DFT results

compound & symmetry & functional & result \\
\hline
K$_2$LaO$_6$Re & Fm-3m, cubic & r2SCAN & electron density-of-states effective mass 2.4 m₀; effective DOS N$_c$ (T = 300 K) 9.1e+19 cm⁻³; ΔE to next CB 0.58 eV; valence-band hole effective mass 2.8 m₀; hole density-of-states effective mass 11 m₀; N$_v$ at 300 K 8.9e+20 cm⁻³ \\
Cl$_6$HfPb & P-31c, trigonal & r2SCAN+rVV10 & electron density-of-states effective mass 19 m₀; effective DOS N$_c$ (T = 300 K) 2e+21 cm⁻³; ΔE to next CB 0.00 eV; valence-band hole effective mass 3.5 m₀; hole density-of-states effective mass 8.2 m₀; N$_v$ at 300 K 5.8e+20 cm⁻³ \\
C$_{10}$H$_{11}$N$_3$O$_2$ & P-1, triclinic & r2SCAN+rVV10 & electron density-of-states effective mass 9.1 m₀; effective DOS N$_c$ (T = 300 K) 6.9e+20 cm⁻³; ΔE to next CB 0.21 eV; valence-band hole effective mass 3.3 m₀; hole density-of-states effective mass 3.9 m₀; N$_v$ at 300 K 2e+20 cm⁻³ \\
F$_4$GeRb$_2$ & Cmcm, orthorhombic & r2SCAN & electron density-of-states effective mass 2.1 m₀; effective DOS N$_c$ (T = 300 K) 7.5e+19 cm⁻³; ΔE to next CB 1.03 eV; valence-band hole effective mass 1.8 m₀; hole density-of-states effective mass 3.3 m₀; N$_v$ at 300 K 1.5e+20 cm⁻³ \\
B$_3$H$_{12}$N$_3$ & Pbcm, orthorhombic & r2SCAN+rVV10 & electron density-of-states effective mass 2.4 m₀; effective DOS N$_c$ (T = 300 K) 9.3e+19 cm⁻³; ΔE to next CB 0.12 eV; valence-band hole effective mass 2.7 m₀; hole density-of-states effective mass 2.7 m₀; N$_v$ at 300 K 1.1e+20 cm⁻³ \\
tetragonal perovskite barium metaplumbate & - & r2SCAN & electron density-of-states effective mass 0.36 m₀; effective DOS N$_c$ (T = 300 K) 5.4e+18 cm⁻³; valence-band hole effective mass 0.80 m₀; hole density-of-states effective mass 1.8 m₀; N$_v$ at 300 K 6.2e+19 cm⁻³; VB1–VB2 splitting 0.07 eV \\
CdF$_2$·2H$_2$O & C2/m, monoclinic & r2SCAN+rVV10 & electron density-of-states effective mass 0.49 m₀; effective DOS N$_c$ (T = 300 K) 8.6e+18 cm⁻³; ΔE to next CB 4.52 eV; valence-band hole effective mass 4.0 m₀; hole density-of-states effective mass 4.1 m₀; N$_v$ at 300 K 2.1e+20 cm⁻³ \\
La$_2$O$_6$PdRh & C2/m, monoclinic & r2SCAN & electron density-of-states effective mass 6.8 m₀; effective DOS N$_c$ (T = 300 K) 4.5e+20 cm⁻³; CB1–CB2 separation within the CBM spin channel 0.88 eV; valence-band hole effective mass 3.3 m₀; hole density-of-states effective mass 5.9 m₀; N$_v$ at 300 K 3.6e+20 cm⁻³ \\
K7CaGd2B15O30 & R32 & r2SCAN & electron density-of-states effective mass 0.65 m₀; effective DOS N$_c$ (T = 300 K) 1.3e+19 cm⁻³; CB1–CB2 separation within the CBM spin channel 0.40 eV; separation between E$_c$↑ and E$_c$↓ 0.00 eV; valence-band hole effective mass 4.0 m₀; hole density-of-states effective mass 6.6 m₀ \\
Br$_2$FInMn & P4/mmm, tetragonal & r2SCAN+U+rVV10 & electron density-of-states effective mass 0.24 m₀; effective DOS N$_c$ (T = 300 K) 3e+18 cm⁻³; CB1–CB2 separation within the CBM spin channel 1.30 eV; valence-band hole effective mass 0.38 m₀; hole density-of-states effective mass 0.37 m₀; N$_v$ at 300 K 5.6e+18 cm⁻³ \\
ordered Cd$_{0.75}$Zn$_{0.25}$S & P-43m, cubic & r2SCAN & electron density-of-states effective mass 0.17 m₀; effective DOS N$_c$ (T = 300 K) 1.7e+18 cm⁻³; ΔE to next CB 2.07 eV; valence-band hole effective mass 0.94 m₀; hole density-of-states effective mass 2.6 m₀; N$_v$ at 300 K 1.1e+20 cm⁻³ \\
La2NiScO6 & P21/c & r2SCAN+U & electron density-of-states effective mass 2.0 m₀; effective DOS N$_c$ (T = 300 K) 7.1e+19 cm⁻³; CB1–CB2 separation within the CBM spin channel 0.00 eV; valence-band hole effective mass 4.9 m₀; hole density-of-states effective mass 6.0 m₀; N$_v$ at 300 K 3.7e+20 cm⁻³ \\